Computed values

Crystal & Symmetry & System & Theory & V/N [Å³ per atom] \\
\hline
ZnHgSSe & P3m1 & - & DFT (PBEsol) & 23.9 \\
TiBi2MgO6 & R-3 & +1.5% equibiaxial strain in (0001) & vdW-DF & 13.4 \\